First-principles data

amorphous InGaZnO$_4$ (a-InGaZnO$_4$), O atom (neighbours Ga at 1.82 Å (which has 4 O), Zn at 1.93 Å (4 O), In at 2.11 Å (5 O)), undefected host, quenched structure no. 4, broadening width 1 eV, energies corrected to reproduce the experimental peak in ZnO; r2SCAN with half a core hole (remark: not checked against measurements; a learned potential made the glass); peak cross-section of the O K-edge absorption (1st of 3 peaks): 1.26 Mb; peak cross-section of the O K-edge absorption (2nd of 3 peaks): 0.52 Mb; peak cross-section of the O K-edge absorption (3rd of 3 peaks): 0.51 Mb
amorphous In-Ga-Zn oxide (In:Ga:Zn = 10:1:1), O atom (neighbours In at 2.17 Å (which has 6 O), In at 2.23 Å (6 O), In at 2.23 Å (6 O), In at 2.28 Å (5 O)), defect-free, quenched sample 1, 1 eV broadening, energy scale calibrated to ZnO's measured peak; LAK with a full core hole on r2SCAN geometries (remark: not checked against measurements; a learned potential made the glass); peak cross-section of the O K-edge absorption (1st of 2 peaks): 1.13 Mb; peak cross-section of the O K-edge absorption (2nd of 2 peaks): 0.92 Mb
a-InGaZnO (In:Ga:Zn = 1:2:1), O atom (neighbours Ga at 1.82 Å (which has 4 O), Zn at 2.01 Å (5 O), In at 2.10 Å (6 O)), undefected host, quenched structure no. 3, broadening width 1 eV, energies corrected to reproduce the experimental peak in ZnO; r2SCAN with a full core hole (remark: not checked against measurements; a learned potential made the glass); peak cross-section of the O K-edge absorption (1st of 3 peaks): 0.85 Mb; peak cross-section of the O K-edge absorption (2nd of 3 peaks): 0.87 Mb; peak cross-section of the O K-edge absorption (3rd of 3 peaks): 0.81 Mb
a-InGaZnO (In:Ga:Zn = 5:1:3), O atom (neighbours Ga at 1.83 Å (which has 4 O), Zn at 1.92 Å (4 O), In at 2.12 Å (5 O)), undefected host, quenched structure no. 2, broadening width 1 eV, energies corrected to reproduce the experimental peak in ZnO; r2SCAN with half a core hole (remark: not checked against measurements; a learned potential made the glass); peak cross-section of the O K-edge absorption (1st of 3 peaks): 1.11 Mb; peak cross-section of the O K-edge absorption (2nd of 3 peaks): 1.21 Mb; peak cross-section of the O K-edge absorption (3rd of 3 peaks): 0.45 Mb
a-In-Ga-O (cation ratio In:Ga = 1:1), O atom (neighbours In at 2.09 Å (which has 6 O), In at 2.11 Å (6 O), In at 2.24 Å (5 O), In at 2.26 Å (6 O); 3.19 Å from the defect) at an O vacancy (charge +2; the missing O was bonded to 1 In and 2 Ga; nearest metals Ga at 1.9 Å, In at 2.5 Å, Ga at 2.7 Å, In at 3.4 Å and Ga at 3.5 Å), broadened by 1 eV, energy scale aligned to the experimental peak of ZnO; r2SCAN with a full core hole (remark: not checked against measurements; a learned potential made the glass; includes a lasting rearrangement of the glass); peak cross-section of the O K-edge absorption (1st of 2 peaks): 0.92 Mb; peak cross-section of the O K-edge absorption (2nd of 2 peaks): 0.74 Mb
a-InGaZnO (In:Ga:Zn = 1:1:2), O atom (neighbours Zn at 1.94 Å (which has 3 O), Zn at 1.96 Å (4 O), Zn at 2.11 Å (4 O), Zn at 2.26 Å (4 O); 2.72 Å from the defect) at an O vacancy (charge 0; the missing O was bonded to 1 In, 1 Ga and 2 Zn; nearest metals Ga at 1.7 Å, Zn at 1.7 Å, In at 1.8 Å, Zn at 2.3 Å and In at 3.4 Å), broadened by 1 eV, energy scale aligned to the experimental peak of ZnO; LAK with a full core hole on r2SCAN geometries (remark: not checked against measurements; a learned potential made the glass); peak cross-section of the O K-edge absorption (1st of 2 peaks): 1.08 Mb; peak cross-section of the O K-edge absorption (2nd of 2 peaks): 0.45 Mb
a-InGaZnO (In:Ga:Zn = 4:2:3), O atom (neighbours Zn at 1.98 Å (which has 4 O), Zn at 2.03 Å (4 O), In at 2.15 Å (5 O), In at 2.28 Å (4 O); 2.82 Å from the defect) at an O vacancy (charge 0; the missing O was bonded to 2 In and 2 Zn; nearest metals In at 2.1 Å, Zn at 2.1 Å, Zn at 2.6 Å, In at 3.2 Å and In at 3.5 Å), broadened by 1 eV, energy scale aligned to the experimental peak of ZnO; r2SCAN with half a core hole (remark: not checked against measurements; a learned potential made the glass; it may ionize in a larger cell; includes a lasting rearrangement of the glass); peak cross-section of the O K-edge absorption (1st of 2 peaks): 1.21 Mb; peak cross-section of the O K-edge absorption (2nd of 2 peaks): 0.93 Mb
amorphous In-Ga-Zn oxide (In:Ga:Zn = 1:3:2), mean spectrum of 8 random O atoms, defect-free, quenched sample 4, 1 eV broadening, energy scale calibrated to ZnO's measured peak; r2SCAN with a full core hole (remark: not checked against measurements; a learned potential made the glass); peak cross-section of the O K-edge absorption (the only peak): 0.96 Mb
a-InGaZnO (In:Ga:Zn = 1:3:6), O atom (neighbours Ga at 1.76 Å (which has 3 O), In at 2.08 Å (5 O), Zn at 2.11 Å (4 O); 3.23 Å from the defect) at an O vacancy (charge +2; the missing O was bonded to 2 Ga and 2 Zn; nearest metals Zn at 2.4 Å, Ga at 2.4 Å, Zn at 2.5 Å, Ga at 3.0 Å and Zn at 3.1 Å), broadened by 1 eV, energy scale aligned to the experimental peak of ZnO; r2SCAN with a full core hole (remark: not checked against measurements; a learned potential made the glass); peak cross-section of the O K-edge absorption (1st of 4 peaks): 0.97 Mb; peak cross-section of the O K-edge absorption (2nd of 4 peaks): 0.77 Mb; peak cross-section of the O K-edge absorption (3rd of 4 peaks): 0.65 Mb; peak cross-section of the O K-edge absorption (4th of 4 peaks): 0.46 Mb
a-In-Ga-O (cation ratio In:Ga = 3:1), O atom (neighbours Ga at 1.94 Å (which has 6 O), In at 2.06 Å (6 O), In at 2.12 Å (6 O)), undefected host, quenched structure no. 4, broadening width 1 eV, energies corrected to reproduce the experimental peak in ZnO; r2SCAN with half a core hole (remark: not checked against measurements; a learned potential made the glass); peak cross-section of the O K-edge absorption (1st of 5 peaks): 0.79 Mb; peak cross-section of the O K-edge absorption (2nd of 5 peaks): 0.84 Mb; peak cross-section of the O K-edge absorption (3rd of 5 peaks): 0.88 Mb; peak cross-section of the O K-edge absorption (4th of 5 peaks): 0.91 Mb; peak cross-section of the O K-edge absorption (5th of 5 peaks): 0.59 Mb
a-InGaZnO (In:Ga:Zn = 4:1:1), O atom (neighbours Zn at 1.99 Å (which has 4 O), Ga at 2.10 Å (6 O), In at 2.16 Å (6 O), In at 2.23 Å (5 O)), undefected host, quenched structure no. 4, broadening width 1 eV, energies corrected to reproduce the experimental peak in ZnO; r2SCAN with a full core hole (remark: not checked against measurements; a learned potential made the glass); peak cross-section of the O K-edge absorption (1st of 2 peaks): 1.03 Mb; peak cross-section of the O K-edge absorption (2nd of 2 peaks): 0.73 Mb
amorphous In-Ga-Zn oxide (In:Ga:Zn = 3:1:1), O atom (neighbours In at 2.07 Å (which has 5 O), In at 2.18 Å (6 O), In at 2.25 Å (6 O)), defect-free, quenched sample 4, 1 eV broadening, energy scale calibrated to ZnO's measured peak; LAK with a full core hole on r2SCAN geometries (remark: not checked against measurements; a learned potential made the glass); peak cross-section of the O K-edge absorption (1st of 2 peaks): 0.79 Mb; peak cross-section of the O K-edge absorption (2nd of 2 peaks): 0.98 Mb